HfZrTaSe6 in Cm | rVV10 | bulk modulus: 38 GPa
orthorhombic HfIrPd in Cmcm, orthorhombic | DFT (PBEsol) | bulk modulus: 214 GPa